Computed values

C10H14N2O4 in P-1
functional: r2SCAN+rVV10
electron effective mass: 2.10 m_e

Yb(NO₃)₃ in P2₁/c, No. 14
functional: r2SCAN+rVV10
mean Bader basin volume (Yb): 11.8 Å³
mean Bader basin volume (N): 5.7 Å³
mean Bader basin volume (O): 14.0 Å³

monoclinic Ir$_2$NiLa$_4$ in #12
functional: r2SCAN meta-GGA
volume: 28.1 Å³/atom

orthorhombic SrB$_2$Se$_6$ in #64
functional: r2SCAN+rVV10
volume: 24.4 Å³/atom

Sc2MoNi9 in P4/mmm
functional: r2SCAN meta-GGA
electrons per atom (filled shells, Sc 3d): 2.1
band centre from the Fermi level (filled shells, Sc 3d): -2.83 eV
electrons per atom (filled shells, Mo 4d): 5.4
band centre from the Fermi level (filled shells, Mo 4d): -3.89 eV
electrons per atom (filled shells, Ni 3d): 8.9
band centre from the Fermi level (filled shells, Ni 3d): -2.24 eV

monoclinic H$_6$TeO$_6$ in #14
functional: r2SCAN+rVV10
distance to the next valence band: 0.00 eV

trigonal BiY$_3$Se$_2$ in #164
functional: r2SCAN+rVV10
states at the Fermi level: 0.39 per eV per atom

KVAsI6 in P312
functional: r2SCAN+U+rVV10
sizes of spin moments (with spin-orbit coupling, V): 2.66 μB

orthorhombic Ni$_5$Co$_2$Cr in #55
functional: r2SCAN meta-GGA
mean Bader charge (Cr): 0.81 e
mean Bader charge (Co): 0.07 e
mean Bader charge (Ni): -0.19 e

tetragonal MnTi$_2$Ge$_2$ in #127
functional: r2SCAN meta-GGA
nearest neighbours (Ge–Ge): 2.49 Å
nearest neighbours (Mn–Ge): 2.54 Å
nearest neighbours (Ti–Ge): 2.57 Å

triclinic Ti$_2$AgTe$_4$ in #2
functional: r2SCAN+rVV10
volume: 25.9 Å³/atom

triclinic GaInZnTe$_2$S$_2$ in #1
functional: r2SCAN+rVV10
volume: 27.1 Å³/atom

orthorhombic AlLa$_4$SbN in #63
functional: r2SCAN+rVV10
resistivity times mean free path along worst axis: 44.0 ×10⁻¹⁶ Ω m²
spin polarisation of current: 0.0 %

monoclinic OsTl$_2$Cl$_4$F$_2$ in #12
functional: r2SCAN+rVV10
field gradient Vzz (F): 12.8 ×10²¹ V/m²
field gradient's asymmetry (F): 0.10

orthorhombic Zn$_2$Au$_3$Mg in #65
functional: r2SCAN meta-GGA
states at Fermi level with spin-orbit coupling: 0.23 per eV per atom

trigonal UHg$_2$RbCl$_6$ in #164
functional: r2SCAN+rVV10
sizes of spin moments (with spin-orbit coupling, U): 1.00 μB

monoclinic Mn$_2$Ag$_2$GeS$_6$ in #12
functional: r2SCAN meta-GGA
shear modulus: 20.8 GPa
Young's modulus: 53.6 GPa
Poisson ratio: 0.29
density: 4.57 g/cm³
hydrostatic bulk modulus: 32.5 GPa
universal anisotropy index: 4.6

tetragonal Sr$_2$Ge$_2$Sb in #127
functional: r2SCAN+rVV10
quadrupole coupling size (Ge): 54.5 MHz
highest NQR line (Ge): 8.89 MHz
field gradient Vzz (Sb): -36.7 ×10²¹ V/m²
field gradient's asymmetry (Sb): 0.00
quadrupole coupling size (Sb): 482 MHz
highest NQR line (Sb): 145 MHz

trigonal TiSrTeO$_6$ in #163
functional: r2SCAN meta-GGA
gap slope with pressure: 18.7 meV/GPa
calculated gap slope with log volume: -1.74 eV
calculated least direct gap slope with log volume: -1.88 eV
hydrostatic bulk modulus: 92.8 GPa

monoclinic Pu$_2$K$_2$O$_7$ in #15
functional: r2SCAN meta-GGA
formation energy: -2.60 eV/atom

hexagonal Y$_2$PTe in #194
functional: r2SCAN+rVV10
calculated band gap: 0.00 eV

tetragonal IrNiSb in #129
functional: r2SCAN meta-GGA
plasma frequency: 3.22 eV
rms Fermi velocity: 7.01 ×10⁵ m/s
resistivity times mean free path: 34.1 ×10⁻¹⁶ Ω m²
lowest plasma frequency: 2.79 eV
highest plasma frequency: 3.41 eV
resistivity times mean free path along best axis: 31.0 ×10⁻¹⁶ Ω m²

monoclinic In$_3$Tl$_2$Br$_8$ in #12
functional: r2SCAN+rVV10
volume: 32.2 Å³/atom

tetragonal GaMg$_4$La$_5$ in #123
functional: r2SCAN meta-GGA
elastic constant (C11): 49.0 GPa
elastic constant (C12): 33.3 GPa
elastic constant (C13): 29.9 GPa
elastic constant (C33): 46.6 GPa
elastic constant (C44): 35.3 GPa
elastic constant (C66): 35.5 GPa